Computed values

cubic In₂Pt in No. 225, biaxially strained by -2.4% in the (111) plane
functional: HSE06
mean density of states in a window of roughly ±0.2 eV centred on E_F: 0.322 states/eV per atom
average v_F: 13.28 10⁵ m/s
strain energy per atom: 13.35 meV/atom
average in-plane normal stress (+ tensile, − compressive): -3.523 GPa